Crystal, Space group, Case, Method, Density of states within about 0.4 eV of the Fermi energy [states/eV per atom]
Sc3Ir2Sn, P4/mmm, -, r2SCAN, 0.388
Zn7Ga3, P-1, -, vdW-DF-cx, 0.258
NbW6Mo, Cmmm, "substitutional hafnium on the niobium site (Hf_Nb), 1 out of 4", r2SCAN+SOC, 0.378
Ba2Al7Ge, P-4m2, "neutral carbon interstitial (C_i), supercell of 40 atoms", mBEEF, 0.243
Sc3SiS2, Immm, "neutral H interstitial, 30-atom cell", HSE06, 0.261
Pd2Si (palladium silicide), P31m, "substitutional arsenic on the palladium site (As_Pd) (4-fold site), 1 out of 18", HSE06, 0.175
Ba6PdN, C2/m, "neutral hydrogen interstitial (H_i), supercell of 32 atoms", WC, 0.782
V3Cr5, Im-3m, "neutral vanadium-on-chromium antisite defect (next to 8 Cr), supercell of 32 atoms", rVV10, 0.841
Ta6VC7, R-3m, "substitutional tungsten on the tantalum site (W_Ta) (site 1 of 3), 16.7% W doping", WC, 0.379
RhPtCu6, P4/mmm, "substitutional palladium on the rhodium site (Pd_Rh), 1 out of 4", r2SCAN, 0.601
Pd6Cu5Ge, Immm, "neutral Pd-on-Cu antisite (next to 6 Cu and 8 Pd), 24-atom cell", LDA, 0.345
V6SiC3, P21/m, "In substituting for Si, 1 in 4", LDA, 0.681
PdCuSn4, Fmmm, -, PBEsol, 0.419
Si8CGe7, Pmm2, "neutral vacancy on the silicon sublattice (V_Si) (site 2 of 6), supercell of 32 atoms", PBEsol, 0.190
TiRu4NiAl2, R-3m, "neutral vacancy on the ruthenium sublattice (V_Ru) (14-fold site), supercell of 32 atoms", MS1, 0.607
Hf2TiNbSi8, Pm, "Ta substituting for Hf (site 1 of 2), 1 in 4", HSEsol, 0.294